First-principles data

amorphous HfO2 surface bearing 6.7 OH groups per nm², ZrCl4 adsorbed on a full inhibitor layer of (dimethylamino)trimethylsilane (bound by SiMe3(NMe2) + H* → SiC3H9* + C2H7N; 2.5 per nm²), less one molecule per cell,, A = 1.19 nm² per cell
functional: transition-state theory on optB88-vdW//r2SCAN+rVV10
remark: not checked against measurements; one patch of a glass that a learned potential made; with estimated vibrations
Arrhenius activation energy of molecular desorption (250 °C): 2.10 eV
log10 of the rate constant of molecular desorption in s⁻¹ (150 °C): -5.9
log10 of the rate constant of molecular desorption in s⁻¹ (250 °C): -1.1
log10 of the rate constant of molecular desorption in s⁻¹ (350 °C): 2.1

Ru (0001), bare, RuO4 adsorbed on a full inhibitor layer of butyltrihydroxysilane (bound by Si(nBu)(OH)3 → SiC4H11O3* + ½ H2; 5.1 per nm²), A = 1.57 nm² per cell
functional: transition-state theory on rev-vdW-DF2//r2SCAN+rVV10
remark: not checked against measurements; the adsorbed precursor is ionized, so this holds only at about one per cell; with estimated vibrations
Arrhenius activation energy of molecular desorption (250 °C): 0.64 eV
log10 of the rate constant of molecular desorption in s⁻¹ (150 °C): 7.8
log10 of the rate constant of molecular desorption in s⁻¹ (250 °C): 9.2
log10 of the rate constant of molecular desorption in s⁻¹ (350 °C): 10.2

NH2/NH-terminated amorphous Si3N4 (4.3 NH2/nm², 4.3 NH/nm²), bis(N,N'-diisopropylacetamidinato)cobalt adsorbed, A = 2.33 nm² per cell
functional: transition-state theory on optB88-vdW//r2SCAN+rVV10
remark: not checked against measurements; one patch of a glass that a learned potential made; the slab has a lower form
Arrhenius activation energy of molecular desorption (250 °C): 1.42 eV
log10 of the rate constant of molecular desorption in s⁻¹ (150 °C): 2.4
log10 of the rate constant of molecular desorption in s⁻¹ (250 °C): 5.6
log10 of the rate constant of molecular desorption in s⁻¹ (350 °C): 7.8
log10 of the rate constant of molecular desorption in s⁻¹ (450 °C): 9.4

amorphous SiO2 with 4.1 OH per nm², carrying the product of O-H* + Ru(acac)2(CO)2 → O-Ru(acac)(CO)2* + Hacac, H2 adsorbed, A = 1.45 nm² per cell
functional: transition-state theory on r2SCAN+rVV10
remark: not checked against measurements; one patch of a glass that a learned potential made; the precursor's own reaction is doubtful; the slab has a lower form
Arrhenius activation energy of molecular desorption (250 °C): 0.67 eV
log10 of the prefactor of molecular desorption in s⁻¹ (250 °C): 15.5
log10 of the rate constant of molecular desorption in s⁻¹ (150 °C): 7.5
log10 of the rate constant of molecular desorption in s⁻¹ (250 °C): 9.0
log10 of the rate constant of molecular desorption in s⁻¹ (350 °C): 10.0
log10 of the rate constant of molecular desorption in s⁻¹ (450 °C): 10.8

amorphous Al2O3 with 7.2 OH per nm², bis(acetylacetonato)dioxomolybdenum adsorbed on a full inhibitor layer of aniline (bound by aniline + OH* → C6H6N* + H2O; 4.5 per nm²), 1.11 nm² cell
functional: transition-state theory on rev-vdW-DF2//r2SCAN+rVV10
remark: not checked against measurements; crowded by its periodic images; one patch of a glass that a learned potential made; the slab has a lower form; with estimated vibrations
Arrhenius activation energy of molecular desorption (250 °C): 0.62 eV
log10 of the rate constant of molecular desorption in s⁻¹ (150 °C): 11.1
log10 of the rate constant of molecular desorption in s⁻¹ (250 °C): 12.6

W (110), bare, MoF6 adsorbed on a full inhibitor layer of butylphosphonic acid (bound by BuPO3H2 → PC4H10O3* + ½ H2; 5.4 per nm²), A = 1.48 nm² per cell
functional: transition-state theory on optB88-vdW//r2SCAN+rVV10
remark: not checked against measurements; each molecule is taken to wait as the bound ion; the adsorbed precursor is ionized, so this holds only at about one per cell; with estimated vibrations
Arrhenius activation energy of molecular desorption (400 °C): 1.82 eV
log10 of the rate constant of molecular desorption in s⁻¹ (250 °C): -2.3
log10 of the rate constant of molecular desorption in s⁻¹ (400 °C): 1.7
log10 of the rate constant of molecular desorption in s⁻¹ (550 °C): 4.1

TiN(111) with θ(O) = 1 at the next N sites and θ(H) = 1/3 on top of the O, (1-ethyl-1,4-cyclohexadiene)(ethylbenzene)ruthenium adsorbed, A = 0.93 nm² per cell
functional: transition-state theory on r2SCAN+rVV10
remark: not checked against measurements; crowded by its periodic images
Arrhenius activation energy of molecular desorption (250 °C): 1.29 eV
log10 of the prefactor of molecular desorption in s⁻¹ (250 °C): 18.5
log10 of the rate constant of molecular desorption in s⁻¹ (150 °C): 3.1
log10 of the rate constant of molecular desorption in s⁻¹ (250 °C): 6.1
log10 of the rate constant of molecular desorption in s⁻¹ (350 °C): 8.1
log10 of the rate constant of molecular desorption in s⁻¹ (450 °C): 9.5

amorphous WO3, OH coverage 4.1 nm⁻² (native WOx model), HfCl4 adsorbed on a full inhibitor layer of trimethoxy(propyl)silane (bound by Si(nPr)(OMe)3 + H* → SiC5H13O2* + CH4O; 2.0 per nm²), less one molecule per cell,, A = 1.46 nm² per cell
functional: transition-state theory on rev-vdW-DF2//r2SCAN+rVV10
remark: not checked against measurements; one patch of a glass that a learned potential made; with estimated vibrations
Arrhenius activation energy of molecular desorption (250 °C): 1.31 eV
log10 of the rate constant of molecular desorption in s⁻¹ (150 °C): 2.2
log10 of the rate constant of molecular desorption in s⁻¹ (250 °C): 5.2
log10 of the rate constant of molecular desorption in s⁻¹ (350 °C): 7.2

bare cubic TaN(100), distorted, (benzene)(1,3-cyclohexadiene)ruthenium adsorbed, 1.54 nm² cell
functional: transition-state theory on optB88-vdW//r2SCAN+rVV10
remark: not checked against measurements; a structure isn't fully relaxed; crowded by its periodic images; its electronic state is in doubt; the adsorbed molecule has a nearly broken bond; the ideal slab's distortion is peculiar to this cell
Arrhenius activation energy of molecular desorption (250 °C): 2.97 eV
log10 of the rate constant of molecular desorption in s⁻¹ (150 °C): -15.4
log10 of the rate constant of molecular desorption in s⁻¹ (250 °C): -8.6
log10 of the rate constant of molecular desorption in s⁻¹ (350 °C): -4.0
log10 of the rate constant of molecular desorption in s⁻¹ (450 °C): -0.7

Si0.5Ge0.5(100) terminated with OH on the Si atom and H on the Ge atom of every dimer, on alternate sides of the row, MoCl5 adsorbed on a full inhibitor layer of (dimethylamino)trimethylsilane (bound by SiMe3(NMe2) + H* → SiC3H9* + C2H7N; 3.3 per nm²), A = 1.22 nm² per cell
functional: transition-state theory on rev-vdW-DF2//r2SCAN+rVV10
remark: not checked against measurements; one random arrangement of the alloy; with estimated vibrations
Arrhenius activation energy of molecular desorption (400 °C): 0.54 eV
log10 of the rate constant of molecular desorption in s⁻¹ (250 °C): 11.3
log10 of the rate constant of molecular desorption in s⁻¹ (400 °C): 12.5
log10 of the rate constant of molecular desorption in s⁻¹ (550 °C): 13.2

Mo (110), bare, MoF6 adsorbed on a full inhibitor layer of bis(dimethylamino)dimethylsilane (bound by SiMe2(NMe2)2 → SiC6H17N2* + ½ H2; 2.0 per nm²), less one molecule per cell,, A = 1.54 nm² per cell
functional: transition-state theory on rev-vdW-DF2//r2SCAN+rVV10
remark: not checked against measurements; with estimated vibrations
Arrhenius activation energy of molecular desorption (400 °C): 4.17 eV
log10 of the rate constant of molecular desorption in s⁻¹ (250 °C): -23.9
log10 of the rate constant of molecular desorption in s⁻¹ (400 °C): -15.0
log10 of the rate constant of molecular desorption in s⁻¹ (550 °C): -9.3

Cu (100), bare, bis(ethylcyclopentadienyl)ruthenium adsorbed on a full inhibitor layer of (dimethylamino)trimethylsilane (bound by SiMe3(NMe2) → SiC5H14N* + ½ H2; 2.0 per nm²), less one molecule per cell,, A = 1.01 nm² per cell
functional: transition-state theory on optB88-vdW//r2SCAN+rVV10
remark: not checked against measurements; crowded by its periodic images; with estimated vibrations
Arrhenius activation energy of molecular desorption (250 °C): 1.08 eV
log10 of the rate constant of molecular desorption in s⁻¹ (150 °C): 5.3
log10 of the rate constant of molecular desorption in s⁻¹ (250 °C): 7.8
log10 of the rate constant of molecular desorption in s⁻¹ (350 °C): 9.5

hexagonal La2O3(0001) surface with a hydroxyl density of 10.0 OH/nm², tricarbonyl(2,3-dimethylbutadiene)ruthenium adsorbed, A = 1.20 nm² per cell
functional: transition-state theory on optB88-vdW//r2SCAN+rVV10
remark: not checked against measurements; the slab has a lower form; the surface has many forms, and lower ones may exist
Arrhenius activation energy of molecular desorption (250 °C): 0.79 eV
log10 of the rate constant of molecular desorption in s⁻¹ (150 °C): 8.5
log10 of the rate constant of molecular desorption in s⁻¹ (250 °C): 10.3
log10 of the rate constant of molecular desorption in s⁻¹ (350 °C): 11.5
log10 of the rate constant of molecular desorption in s⁻¹ (450 °C): 12.4